Calculated properties

wurtzite CdS (P63mc), +6.75% shear strain between [11-20] and [0001] by Stillinger-Weber (force field) => lowest zone-center optical phonon frequency (negative if imaginary) 94.64 cm⁻¹
AlIn2Sb3 (P3m1), cell parameters taken from Ga2AlSb3 by PET-MAD-S 1.6 (machine-learned potential) => lowest zone-center optical phonon frequency (negative if imaginary) 15.62 cm⁻¹
Mo3WS5Se3 (Pm), applied [010]–[001] shear of +2.25% by PBE+D3(BJ) => lowest zone-center optical phonon frequency (negative if imaginary) 30.00 cm⁻¹
AgLiCl2 (R-3m) by GGA-PBEsol => lowest zone-center optical phonon frequency (negative if imaginary) 82.43 cm⁻¹
Co6Ge2Si (P-6) by PET-OMat-S (machine-learned potential) => lowest zone-center optical phonon frequency (negative if imaginary) 86.01 cm⁻¹
orthorhombic PdGe by GGA-PBEsol => lowest zone-center optical phonon frequency (negative if imaginary) 87.32 cm⁻¹
NbVO4 (Pmma) by MACE-MPA-0 (machine-learned potential) => lowest zone-center optical phonon frequency (negative if imaginary) -721.9 cm⁻¹
GeSnO3 (Pm-3m) by GGA-PBEsol => lowest zone-center optical phonon frequency (negative if imaginary) -240.5 cm⁻¹
SnCdCs2Br2Cl4 (I4/mmm) by rev-vdW-DF2 => lowest zone-center optical phonon frequency (negative if imaginary) -37.55 cm⁻¹
AlFe2V (Fm-3m), ε_[001] = -1.5%, uniaxial by DFT-LDA => lowest zone-center optical phonon frequency (negative if imaginary) 245.7 cm⁻¹
L12 Pt3Sn (Pm-3m), -2.25% biaxial strain in the (110) plane by GGA-PBE => lowest zone-center optical phonon frequency (negative if imaginary) 69.55 cm⁻¹
Ga7P4As3 (R3), +1% biaxial strain parallel to (0001) by GGA-PBEsol => lowest zone-center optical phonon frequency (negative if imaginary) 85.68 cm⁻¹